At the r2SCAN+rVV10 shifted to the HSE06 gap level, BiEuRb in #129 shows a computed blueshift of the absorption onset from the bandgap of 0.08 eV, a direct-transition absorption onset at α = 10 × 10⁴ cm⁻¹ of 1.56 eV, an α_direct at λ = 589 nm of 7.1 per μm and a theoretical maximum power conversion efficiency of a 0.5 μm thick solar cell from direct absorption of 30.6 %. According to r2SCAN+rVV10, In2Te2S in #12 has a me*[010] of 0.19 m0, an electron m* at 12° relative to the a–b plane normal of 0.49 m0 and an electron effective mass in a direction tilted 12 degrees from the a axis of 3.3 m0. At the r2SCAN+rVV10 level, InNaTeSe in #9 shows a conduction-band effective mass of 0.23 m0. At the r2SCAN+rVV10 level, Au2LaBaSb2 in #194 shows an average interband contribution to Im(ε) in the 800–2500 nm range of 9.6.